Simulation summary

amorphous InGaZnO4 of low density (5.24 g/cm³), O atom (bonded to 1 Ga and 2 Zn; 2.43 Å from the defect) at an O vacancy (charge +2; the missing O was bonded to 2 Ga and 1 Zn; nearest metals Ga at 1.8 Å, Ga at 2.0 Å, Zn at 2.3 Å, Zn at 3.0 Å and Zn at 3.7 Å) by HSE06 on r²SCAN geometries (remark: such values missed their lab check; a learned potential made the glass; includes a lasting rearrangement of the glass) -> quadrupole coupling C_Q of ¹⁷O -5.28 MHz